{"formula": "Bi2Se", "sg": "#164", "case": "under biaxial strain of +2% in the (10-10) plane", "xc": "DFT-PBE", "avg. in-plane stress (+ = tension) [GPa]": 0.982}
{"formula": "BP", "case": "sheet", "xc": "GFN1-xTB (tight binding)", "lowest optical-branch frequency at the BZ center (negative for an imaginary mode) [cm-1]": -232.3}